Crystal & Space group & System & Functional & Remark & Result \\
\hline
planar-constrained hexagonal h-AlN with 12.5% of the cations replaced by Be and 12.5% by Zr & - & zero external stress, random alloy modelled by one Al36Be6Zr6N48 SQS & LDA & not checked against measurements & lattice parameter a 3.295 Å; cell length c 4.236 Å \\
IrSi & Pnma & Au diffusion via vacancies, substitutional on the Ir site, paired with an Ir vacancy, b < a < c setting & optB86b-vdW on r²SCAN geometries & not checked against measurements & vacancy–solute binding energy, positive for attraction 0.04 eV \\
AlN(10-10) surface with each top-layer Al capped by one NH2 and each top-layer N by one H & - & band of the wag of NH2 bonded to Al (the lower in wavenumber of 2 such; one mode per cell) at the reacting site after the step N-H* + HfCl4 → N-HfCl3* + HCl, cell covering 0.9 square nanometres & HSE06-D3(BJ) & not checked against measurements; this method's intensities are noisy here, and weak ones by twofold or more; the product may have lower forms; less sure, as it couples to atoms that were held & out-of-plane IR intensity per cell 7.3 km/mol \\
α-CaF2 & - & O_F-O_F associate, charge +2, Cs but nearly C2v symmetry, local vibrational mode: the only one, mainly a stretch of O-O & r2SCAN & - & harmonic frequency ω 1519 cm⁻¹; ω_harm (¹⁸O substituted for ¹⁶O at both defect O atoms) 1432 cm⁻¹ \\
aqueous-phase scission of the silicon–germanium bond in Si(GeH3)(OH)F-GeH3 (a molecular model for SiGe) by the HF2⁻ ion & - & extra explicit waters: 3, etchant: 1 M, mechanism: associative & PBE0-D3(BJ)/SMD//B3LYP-D4 & this method missed its lab check & Gibbs energy change ΔG for forming the prereaction complex from the separated reactants at 25 °C 15.5 kJ mol⁻¹; ΔG‡(TS1) vs. separated reactants (Si–F formation, 25 °C) 31.9 kJ mol⁻¹; Gibbs free energy of the first intermediate (adduct) relative to the separated reactants at 25 °C 12.7 kJ mol⁻¹; G(INT2) − G(separated reactants) at 25 °C (bond broken, new group on the center) 29.4 kJ mol⁻¹; G(TS3, H transfer) − G(isolated reactants) at 25 °C 28.6 kJ mol⁻¹; ΔG_PC relative to isolated reactants (T = 25 °C) -87.1 kJ mol⁻¹ \\
added Co atom in a-GeS2 & - & +3 charge state, Fermi level at the middle of the gap, averaged over supercells using the most stable site in each & r2SCAN & not checked against measurements; a learned potential made the glass; the guest binds to a flaw of the glass in some cells; charge or spin leaves the guest in some cells & solution energy relative to bulk Co 3.15 eV; formation energy with μ_Co set to the energy of an isolated Co atom -1.48 eV \\
tetragonal (P42/nmc) ZrO2 with Sr on 3.12% of the cation sites, compensating vacancies on 1.56% of the O sites and uncompensated vacancies on 1.56% of the O sites & - & stress-free, one quasi-random Zr31SrO62 cell & r2SCAN & not checked against measurements & shortest pseudocubic lattice parameter 5.111 Å; pseudocubic lattice parameter b_pc, with a_pc ≤ b_pc ≤ c_pc 5.111 Å; long-axis lattice parameter of the pseudocubic cell 5.214 Å \\
O interstitial in amorphous In-Ga-Zn-O (In:Ga:Zn = 2:1:3) & - & at a site where it rests at charge 0 as a peroxide ion, with O bonded to Zn at 1.95 Å, Zn at 2.13 Å, In at 2.24 Å, and O bonded to Zn at 2.02 Å, Ga at 2.16 Å, Zn at 2.47 Å & HSE06 (relaxed in HSE06) & a learned potential made the glass; not checked against measurements, and a related check on crystals missed; one site in one model; a lower form of another sort isn't counted & acceptor level (0/-1) below E_c 0.15 eV; double acceptor level (-1/-2) below E_c 1.54 eV; double acceptor level (-1/-2) above E_v 0.70 eV \\